Computed values

Task: estimate the GGA-PBEsol result for ordered CdSe0.5Te0.5 [#156].
Answer: arithmetic mean of the Voigt and Reuss shear moduli 14.00 GPa, modulus of elasticity (Hill average) 38.09 GPa, C11 65.14 GPa, C12 37.88 GPa and C13 32.00 GPa

Task: estimate the GGA-PBEsol result for AgZn [#221] (with the lattice vectors of MnZn).
Answer: average distance from each atom to its closest neighbor 2.547 angstrom and mean distance d_avg of the 8 nearest atoms from the Ag site 2.547 angstrom

Q: What does BLYP give for GeSiC2 [P3m1]?
A: The calculated min. direct gap is 3.520 eV.

Task: estimate the MACE-MPA-0 (machine-learned potential) result for PdGeO2 [#166] ((0001)-plane biaxial strain: +1.2%).
Answer: average volume per atom 12.6 Å3/atom

Q: What does rVV10 give for WAg [#65] (external pressure of 2.5 GPa)?
A: The density of states within about 0.2 eV of the Fermi energy is 0.697 states/eV per atom and the Fermi velocity averaged over the Fermi surface is 5.676 10⁵ m/s.

Task: estimate the GGA-PBEsol result for CuTaO3 [#167].
Answer: average volume per atom 11.0 Å3/atom

Q: What does optB88-vdW give for CSi3 [#42]?
A: The ΔH_f is 0.25 eV atom⁻¹.

Q: What does PET-OMat-S (machine-learned potential) give for AgYTe2 [#115] (external pressure of 1 GPa)?
A: The average volume per atom is 36.6 Å3/atom.